At the RPBE-D3(0) on r²SCAN+rVV10 geometries level, one Cl₂ molecule on free-standing nanoporous graphene (a C10 unit of two fused rings removed, 8 edge atoms each passivated by one H) (remark: r2SCAN+rVV10 missed its lab check on the few such cases measured; Cl comes free of the sheet; one such state, which may not be the lowest) shows an energy relative to the free gas (dissociated) of -1.09 eV.